1. As2SbSe8W4 (space group #2): HSE06 calculated E_gap 1.16 eV
2. Co4Hf3Si4 (space group #71): r²SCAN net spin moment 0.17 Bohr magnetons per atom
3. AlCu3Hf5Ir2Sn4 (space group #36): r²SCAN average volume per atom 18.7 Å^3/atom
4. Cl4Li2Mg (space group #227), (210) surface: r²SCAN surface energy γ 0.31 J/m²
5. Li2Mg22N7F25 (space group P4/mmm): r²SCAN net spin moment 0.00 Bohr magnetons per atom
6. N4ZnZr8 (space group #87): r²SCAN ρ_calc 6.71 g/cm³, E_hull (compound itself excluded from the hull) 75 meV per atom, cohesive energy E_c 6.34 eV per atom, electronic DOS g(E_F) 0.59 per eV per atom
7. NbSiTa (space group #127), (112) surface: r²SCAN r2SCAN energy change on adsorption of CH4 without dissociation -0.31 eV
8. Ca3OSi (space group #166), (11-20) surface: r²SCAN surface energy γ 0.91 J/m²
9. beta′-MoO3: r2SCAN+U+rVV10 net spin moment 0.00 Bohr magnetons per atom
10. Ir9Si5 (space group #164), slab: large: r²SCAN r2SCAN-calculated adsorption energy E_ads for H2O -0.69 eV, ΔE_ad(H2O) − ΔE_ad(NH3) from DFT with r²SCAN 0.57 eV
11. O40Ru12Sr7 (space group #2): r²SCAN heat of formation -1.62 eV per atom
12. HS6Ta3Tl2 (space group #193): r²SCAN ρ_calc 7.78 g/cm³, E_hull (compound itself excluded from the hull) 6 meV per atom, cohesive energy E_c 5.02 eV per atom, electronic DOS g(E_F) 0.21 per eV per atom
13. B2PrPt6 (space group #191): r²SCAN ρ_calc 14.85 g/cm³, E_hull (compound itself excluded from the hull) 53 meV per atom, electronic DOS g(E_F) 0.38 per eV per atom
14. Mg16Sn8Ge8AsN31 (space group P1): HSEsol heat of formation -0.54 eV per atom
15. Cu2MnN2 (space group #166), elements: metals: r²SCAN E_form of the lowest-energy stoichiometric antisite pair 2.93 eV
16. Ca2O3Sr (space group #12): HSE06 calculated smallest valence-to-conduction band separation at the same k-point 5.34 eV, calculated band gap including spin-orbit coupling 5.06 eV